Calculated properties

crystal, case, method, remark, result
Cl on O's site in amorphous In-Ga-Zn oxide (In:Ga:Zn = 3:1:1), "at an O site originally bonded to In at 2.06 Å, In at 2.06 Å, In at 2.17 Å, Fermi level at the conduction band minimum, against ½Cl2 and ½O2", HSE06 (relaxed in HSE06), a learned potential made the glass; not checked against measurements; one site in one model; includes a lasting rearrangement of the glass, "defect formation energy, q = -1 2.14 eV"
a-SiO₂ with an OH site density of 4.1 sites/nm², "reaction C11H19O2* + H2O → Hthd + OH* at a full inhibitor layer of 2,2,6,6-tetramethyl-3,5-heptanedione (enol) (bound by Hthd + OH* → C11H19O2* + H2O; 1.4 per nm²), in-plane cell area 1.45 nm², pressure of the gas 10 Pa", transition-state theory on r²SCAN+rVV10, this method missed its lab check on layers' densities and losses; one patch of a glass that a learned potential made; the loss may only thin the layer; the reference surface relaxed to a lower form; the slab has a lower form, "log10 of the site-normalized net reaction rate in s⁻¹ at 150 °C, with competing channels neglected -8.2; log10 of the site-normalized net reaction rate in s⁻¹ at 250 °C, with competing channels neglected -6.5; log10 of the site-normalized net reaction rate in s⁻¹ at 350 °C, with competing channels neglected -5.4; log10 of the site-normalized net reaction rate in s⁻¹ at 450 °C, with competing channels neglected -4.6"
InGaZnO₄ in the amorphous state, "H atom (neighbours Zn at 1.70 Å (which has 3 O), In at 1.91 Å (5 O); nearest O at 2.71 and 2.74 Å) at an O vacancy holding one H (charge -1; as H on metal; the missing O was bonded to 1 In, 1 Ga and 1 Zn; nearest metals Zn at 2.0 Å, In at 2.1 Å, Ga at 2.2 Å, Ga at 2.6 Å and Ga at 2.9 Å)", HSE06 on r²SCAN geometries, "such values missed their lab check, which had only other elements; a learned potential made the glass; it may ionize in a larger cell; metals trap two of the electrons, and in HSE06 such forms are almost never as stable as charge +1", electric quadrupole coupling constant C_Q of the ²H nucleus 0.068 MHz; EFG asymmetry parameter η 0.19
"dangling bond of a carbon antisite (top-layer silicon site, bonded to three carbon atoms) near the polar-face 4H-SiC–SiO₂ interface of model 4", "0.9 Å into the 4H-SiC from interface 1, the Si face, (0001), of 4H-SiC against SiO2, total charge 0, reaction: C• + HF → C-F + H", hybrid DFT (HSE06), one path at one site in one model; not checked against measurements, "ΔE‡ (forward) 2.69 eV; Ea,rev 0.97 eV; energy of reaction (final minus initial state) 1.72 eV"
gas-phase dissociative electron attachment e⁻ + tBuCHO → CH3C(CH2)(CH3)CHO⁻ (rearranged) + H, "parent molecule: 2,2-dimethylpropanal", r²SCAN-D4//ωB97X-D3(BJ), not checked against measurements, 0 K thermochemical limit for the reaction 3.06 eV
gas-phase dissociative electron attachment e⁻ + Zr(NMe2)(OH) → Zr(OH)⁻ + NMe2, -, PBE0-D3(BJ)//ωB97X-D3(BJ), not checked against measurements; a ground state's spin is unsure, 0 K thermochemical limit for the reaction 3.17 eV
"Na–Ga pair (neutral atoms, isolated)", "lowest-lying state found, rV(r)/(Z_1Z_2) in atomic units", scalar-relativistic r²SCAN, not checked against measurements, φ(r = 1 Å) 0.0111; φ(r = 1.1 Å) 0.00775; φ(r = 1.2 Å) 0.00556; φ(r = 1.3 Å) 0.00409; φ(r = 1.4 Å) 0.00307; φ(r = 1.5 Å) 0.00233
amorphous In-Ga oxide (In:Ga = 1:2), "O atom (bonded to 2 In and 1 Ga; to 2 In and 2 Ga without the defect; 2.84 Å from the defect) at an O vacancy holding two H (charge 0; as two H on metals; the missing O was bonded to 1 In and 2 Ga; nearest metals Ga at 1.9 Å, In at 2.4 Å, In at 3.1 Å, Ga at 3.3 Å and Ga at 3.4 Å)", LAK on r²SCAN geometries, such values missed their lab check; a learned potential made the glass; includes a lasting rearrangement of the glass, electric quadrupole coupling constant C_Q of the O-17 nucleus 5.30 MHz